Calculated properties

When the reaction Co(acac)2* → Co(acac)* + acac* on Co/Si-terminated CoSi2(110) (acac: acetylacetonate) is calculated with rev-vdW-DF2, the cobalt-oxygen distance in the activated complex (bond being broken) is 2.28 angstrom, the transition-state imaginary-mode wavenumber with immobile slab atoms, sign dropped is 63 1/cm, the net Bader charge of the adsorbate at the transition state is -2.17 e and the ZPE correction to E_a,fwd is -0.04 eV.